Simulation summary

3C-carborundum, biaxial ε_∥ = +1.5%, (001) plane by revPBE -> harmonic average of the effective mass of holes over crystal directions 0.500 m0, strain energy per atom 5.629 meV/atom, mean in-plane stress σ_∥ (positive = tensile) 6.031 GPa; vs experimental value: unstrained SiC (3C, F-43m): hole mass = 0.45 m_e